First-principles data

We ran GGA-PBEsol on TaNb3P4 in C2 (-1.5% biaxial strain in the (010) plane) and found that its distance from Nb to its farthest first-shell neighbor is 2.509 Å and its perpendicular strain ε_⊥ along the (010) normal is 1.517 %.